Calculated properties

AM05 predicts that CuCd2AlTe4 in I-42m has a m<sub>e</sub>* of 0.09 m_0.